First-principles data

With mBEEF, we obtain for Pb2SnZnTe4 (P4/mmm) (at 8 GPa) a density of electronic states g(E) within roughly 0.2 eV on either side of the Fermi level of 0.194 states/eV per atom. With MACE-MPA-0 (machine-learned potential), we obtain for IrNiP (P4/nmm, tetragonal) a polycrystalline shear modulus in the Voigt-Reuss-Hill approximation of 53.14 GPa, a Hill Young's modulus EH of 148.1 GPa, a C11 of 308.8 GPa, a C12 of 187.2 GPa, a C13 of 177.0 GPa and a C33 of 386.8 GPa. Calculations on PtN2O2 (R-3m, rhombohedral) (+1.2% [1-100] uniaxial strain) with r²SCAN+D3(BJ) yield an a-axis length of 3.171 Å, a density of 6.270 g/cm³, a mean nearest-neighbor separation of 1.666 Å, a d_min(Pt–first shell) of 2.039 Å, a largest Pt–ligand distance in the first coordination shell of 2.046 Å and a ⟨ε⊥⟩ of -0.362 %. With PBEsol+SOC, we obtain for neptunium dioxide (NpO2) (Fm-3m, cubic) a magnetization M of 0.9 Bohr magnetons per atom.